compound; case; method; remark; mean distance between bonded indium and oxygen atoms [angstrom]; mean distance between bonded indium and carbon atoms [angstrom]; shortest intermolecular d(C···H) [angstrom]; shortest intermolecular d(H···H) [angstrom]; shortest intermolecular d(C···C) [angstrom]; shortest intermolecular d(In···C) [angstrom]
solid In2(C12H27O4Si)2(Me)4 (C12H27O4Si has SMILES CC(C)(C)O[Si]([O-])(OC(C)(C)C)OC(C)(C)C); molecular crystal, space group Pnn2, 2 formula units per primitive cell, hypothetical packing copied from the Al analogue; rev-vdW-DF2; the real compound may be bridged, and far less volatile; 2.231; 2.163; 2.74; 2.24; 3.72; 4.36